Computed values

According to r2SCAN+rVV10, rutile TiO2 with 1 Ti replaced by Sn in a supercell of 8 formula units (P1 film, (110) orientation, epitaxially clamped to IrO2) (remark: not checked against measurements) has an energy of the strained cell relative to the stress-free cell of 117.3 meV per formula unit, a ⟨σ∥⟩ (tension positive) of 5.5 GPa, an imposed in-plane lattice strain via the basal cell edge (+ = tensile) of -2.95 % and an in-plane lattice-mismatch strain via c (negative if compressive) of 5.97 %.
According to PBEsol, anatase TiO2 ((101) film at 0% biaxial strain, space group I41/amd) (remark: not checked against measurements) has an energy of the strained cell relative to the stress-free cell of 0.0 meV per formula unit and a ⟨σ∥⟩ (tension positive) of 0.0 GPa.
According to PBEsol, the perovskite modification of BaTiO3 (pseudomorphic (111) layer on SrRuO3, R3m symmetry) (remark: not checked against measurements) has an energy of the strained cell relative to the stress-free cell of 64.3 meV per formula unit, a ⟨σ∥⟩ (tension positive) of -8.0 GPa and an applied biaxial strain (positive for tension) of -2.26 %.
According to LDA, RP-phase Ba3Hf2O7 ((001) epilayer with 0% biaxial strain, sp. gr. I4/mmm) (remark: not checked against measurements) has an energy of the strained cell relative to the stress-free cell of 0.0 meV per formula unit and a ⟨σ∥⟩ (tension positive) of 0.0 GPa.
At the LDA level, rutile-phase TiO2 ((111) epi layer, imposed strain = 25% of the fully clamped value on WO2, sp. gr. C2/c) (remark: not checked against measurements) shows an energy of the strained cell relative to the stress-free cell of 11.2 meV per formula unit, a ⟨σ∥⟩ (tension positive) of 3.8 GPa, an imposed in-plane lattice strain via the basal cell edge (+ = tensile) of 1.69 % and an in-plane lattice-mismatch strain via c (negative if compressive) of -1.41 %.
At the LDA level, perovskite SrTiO3 with 1 Hf for Ti in 4 formula units ((001) film at -3% biaxial strain, space group P4) (remark: not checked against measurements; for one orientation of the dopants) shows an energy of the strained cell relative to the stress-free cell of 72.1 meV per formula unit and a ⟨σ∥⟩ (tension positive) of -8.5 GPa.
According to LDA, rutile-phase TiO2 (pseudomorphic (001) layer on SnO2, I-4 symmetry) (remark: not checked against measurements) has an energy of the strained cell relative to the stress-free cell of 91.2 meV per formula unit, a ⟨σ∥⟩ (tension positive) of 10.7 GPa and an applied biaxial strain (positive for tension) of 3.80 %.
At the LDA level, Ruddlesden-Popper Sr3Zr2O7 ((001) film at 0% biaxial strain, space group Cmc21) (remark: not checked against measurements) shows an energy of the strained cell relative to the stress-free cell of 0.2 meV per formula unit and a ⟨σ∥⟩ (tension positive) of 0.0 GPa.
According to r2SCAN+rVV10, rutile TiO2 with 1 Ti replaced by Ge in a supercell of 8 formula units (pseudomorphic (101) layer on IrO2, P-1 symmetry) (remark: not checked against measurements) has an energy of the strained cell relative to the stress-free cell of 5.4 meV per formula unit, a ⟨σ∥⟩ (tension positive) of -1.4 GPa, an imposed in-plane lattice strain via the basal cell edge (+ = tensile) of -1.98 % and an in-plane lattice-mismatch strain via c (negative if compressive) of 7.33 %.
At the r2SCAN+rVV10 level, RP-phase Sr4Ti3O10 ((001) film at -3% biaxial strain, space group Cmce) (remark: not checked against measurements; the Ruddlesden-Popper cell can't hold tilts that may lower it) shows an energy of the strained cell relative to the stress-free cell of 388.1 meV per formula unit and a ⟨σ∥⟩ (tension positive) of -9.6 GPa.
At the LDA level, anatase (TiO2)_8 containing 1 substitutional Sn at Ti positions ((001) epilayer with +2% biaxial strain, sp. gr. P-42m) (remark: not checked against measurements) shows an energy of the strained cell relative to the stress-free cell of 24.7 meV per formula unit and a ⟨σ∥⟩ (tension positive) of 5.8 GPa.
According to PBEsol, rock-salt MgO with 1 Be for Mg in 16 formula units ((001) film at 0% biaxial strain, space group R3m) (remark: not checked against measurements) has an energy of the strained cell relative to the stress-free cell of 0.0 meV per formula unit and a ⟨σ∥⟩ (tension positive) of 0.0 GPa.
At the r2SCAN+rVV10 level, Ba-doped SrTiO3 perovskite (4 Ba replacing Sr per 8 f.u.) (one quasi-random cell, (001) film at 0% biaxial strain, space group Cc) (remark: not checked against measurements; for one orientation of the dopants) shows an energy of the strained cell relative to the stress-free cell of 0.1 meV per formula unit and a ⟨σ∥⟩ (tension positive) of 0.1 GPa.
At the LDA level, perovskite CaZrO3 ((111) film at -2% biaxial strain, space group P21/c) (remark: not checked against measurements) shows an energy of the strained cell relative to the stress-free cell of 35.5 meV per formula unit and a ⟨σ∥⟩ (tension positive) of -4.8 GPa.
At the r2SCAN+rVV10 level, rutile TiO2 with 1 Ti replaced by Si in a supercell of 8 formula units (coherently strained (110) film, biaxial ε∥ = +2%, C2 symmetry) (remark: not checked against measurements; for one orientation of the dopants) shows an energy of the strained cell relative to the stress-free cell of 37.9 meV per formula unit and a ⟨σ∥⟩ (tension positive) of 8.5 GPa.
At the PBEsol level, rutile-phase TiO2 (pseudomorphic (111) layer on IrO2, Cm symmetry) (remark: not checked against measurements; its symmetry isn't settled) shows an energy of the strained cell relative to the stress-free cell of 31.3 meV per formula unit, a ⟨σ∥⟩ (tension positive) of -2.6 GPa, an imposed in-plane lattice strain via the basal cell edge (+ = tensile) of -2.63 % and an in-plane lattice-mismatch strain via c (negative if compressive) of 7.32 %.
At the LDA level, perovskite CaTiO3 ((111) film at 0% biaxial strain, space group Pnma) (remark: not checked against measurements) shows an energy of the strained cell relative to the stress-free cell of 3.5 meV per formula unit and a ⟨σ∥⟩ (tension positive) of 1.2 GPa.
At the PBEsol level, rutile-phase TiO2 (pseudomorphic (001) layer on RhO2, P42/mnm symmetry) (remark: not checked against measurements) shows an energy of the strained cell relative to the stress-free cell of 54.9 meV per formula unit, a ⟨σ∥⟩ (tension positive) of -10.8 GPa and an applied biaxial strain (positive for tension) of -2.74 %.
At the LDA level, the perovskite modification of LaScO3 ((001) epilayer with +2% biaxial strain, sp. gr. P21/m) (remark: not checked against measurements) shows an energy of the strained cell relative to the stress-free cell of 51.6 meV per formula unit and a ⟨σ∥⟩ (tension positive) of 6.0 GPa.
At the PBEsol level, Ba-doped SrTiO3 perovskite (1 Ba replacing Sr per 4 f.u.) ((111) epilayer, in-plane strain ε∥ = +2%, space group Pm) (remark: not checked against measurements; for one orientation of the dopants) shows an energy of the strained cell relative to the stress-free cell of 44.5 meV per formula unit and a ⟨σ∥⟩ (tension positive) of 5.7 GPa.
According to PBEsol, anatase (TiO2)_8 containing 1 substitutional Zr at Ti positions (coherently strained (001) film, biaxial ε∥ = -2%, P2 symmetry) (remark: not checked against measurements; its symmetry isn't settled) has an energy of the strained cell relative to the stress-free cell of 24.0 meV per formula unit and a ⟨σ∥⟩ (tension positive) of -5.4 GPa.
According to r2SCAN+rVV10, RP-phase Ba2ZrO4 ((001) epilayer with -2% biaxial strain, sp. gr. I4/mmm) (remark: not checked against measurements) has an energy of the strained cell relative to the stress-free cell of 78.4 meV per formula unit and a ⟨σ∥⟩ (tension positive) of -5.6 GPa.
At the r2SCAN+rVV10 level, Ca-doped SrTiO3 perovskite (4 Ca replacing Sr per 8 f.u.) (one quasi-random cell, (001) film clamped to the lattice of SrVO3, space group Pm) (remark: not checked against measurements; the perovskite cell's tilts and polarity may come from its cation order; for one orientation of the dopants) shows an energy of the strained cell relative to the stress-free cell of 20.6 meV per formula unit.
According to PBEsol, the perovskite modification of SrSnO3 (Pnma phase, (001) film biaxially strained by +3%) (remark: not checked against measurements) has an energy of the strained cell relative to the stress-free cell of 95.3 meV per formula unit and a ⟨σ∥⟩ (tension positive) of 7.6 GPa.
At the PBEsol level, the perovskite modification of BaTiO3 ((111) film, +2% epitaxial strain, Cm phase) (remark: not checked against measurements) shows an energy of the strained cell relative to the stress-free cell of 42.8 meV per formula unit and a ⟨σ∥⟩ (tension positive) of 5.2 GPa.
At the PBEsol level, the perovskite modification of SrTiO3 (fully strained epitaxial (111) film on SrIrO3, monoclinic Cc phase) (remark: not checked against measurements; its symmetry isn't settled) shows an energy of the strained cell relative to the stress-free cell of 8.5 meV per formula unit, a ⟨σ∥⟩ (tension positive) of 2.7 GPa and an applied biaxial strain (positive for tension) of 0.88 %.
At the PBEsol level, rutile-structured TiO2 with 2 aluminum substituted for titanium and 1 missing oxygen atom per 8 formula units (epitaxial (100) film at a biaxial strain of +2%, most stable of the arrangements tested, P1 structure) (remark: not checked against measurements) shows an energy of the strained cell relative to the stress-free cell of 21.1 meV per formula unit and a ⟨σ∥⟩ (tension positive) of 5.5 GPa.
According to r2SCAN+rVV10, rutile-phase TiO2 ((110) film clamped to the lattice of MoO2, space group Imma) (remark: not checked against measurements) has an energy of the strained cell relative to the stress-free cell of 175.4 meV per formula unit, a ⟨σ∥⟩ (tension positive) of -8.7 GPa, an imposed in-plane lattice strain via the basal cell edge (+ = tensile) of 5.76 % and an in-plane lattice-mismatch strain via c (negative if compressive) of -5.76 %.
According to LDA, rutile-structured TiO2 with 2 aluminum substituted for titanium and 1 missing oxygen atom per 8 formula units (lowest arrangement found, (101) film strained 50% of the way to the lattice of RuO2, space group P1) (remark: not checked against measurements) has an energy of the strained cell relative to the stress-free cell of 0.9 meV per formula unit, a ⟨σ∥⟩ (tension positive) of -0.9 GPa, an imposed in-plane lattice strain via the basal cell edge (+ = tensile) of -0.82 % and an in-plane lattice-mismatch strain via c (negative if compressive) of 2.57 %.
According to PBEsol, rutile TiO2 with 1 Al for Ti and 1 Ta for Ti in 8 formula units (lowest arrangement found, (101) film clamped to the lattice of IrO2, space group P1) (remark: not checked against measurements; for one orientation of the dopants) has an energy of the strained cell relative to the stress-free cell of 11.4 meV per formula unit, a ⟨σ∥⟩ (tension positive) of -3.6 GPa, an imposed in-plane lattice strain via the basal cell edge (+ = tensile) of -2.61 % and an in-plane lattice-mismatch strain via c (negative if compressive) of 6.96 %.
According to r2SCAN+rVV10, the perovskite modification of SrHfO3 (Pnma phase, (110) film biaxially strained by -2%) (remark: not checked against measurements) has an energy of the strained cell relative to the stress-free cell of 51.4 meV per formula unit and a ⟨σ∥⟩ (tension positive) of -6.7 GPa.
According to PBEsol, Ca-doped SrTiO3 perovskite (4 Ca replacing Sr per 8 f.u.) (model: one quasi-random cell, film orientation: (110), biaxial strain: +2%, space group: P1) (remark: not checked against measurements; the perovskite cell's tilts and polarity may come from its cation order; for one orientation of the dopants) has an energy of the strained cell relative to the stress-free cell of 54.6 meV per formula unit.